crystal & symmetry & case & theory & result \\
\hline
Ce$_2$NiSiI$_2$ & P3m1, No. 156 & - & HSE06 hybrid DFT & calculated band gap energy E$_g$ of the free-standing monolayer 0.42 eV \\
NdRhSi$_2$ & Cmcm, No. 63 & (010) slab, Si termination above Nd & r2SCAN meta-GGA & E$_{vac}$ − E$_F$ 4.56 eV \\